PW91 run on Ta2Nb3N5 (R-3m), at 20 GPa finished: electronic density of states near the Fermi level (within about 0.2 eV) = 0.429 states/eV per atom
DFT (r2SCAN) run on B2AlSb3 (C2221, #20) finished: calculated energy gap = 0.52 eV
SevenNet-l3i5 (machine-learned potential) run on Sr2PbSnO6 (P4/mmm, #123) finished: lowest optical phonon frequency at Γ (imaginary shown as negative) = -99.10 1/cm
HSE06@PBE run on Li5BiO (F-43m), at 4 GPa finished: calculated lowest direct bandgap = 1.175 eV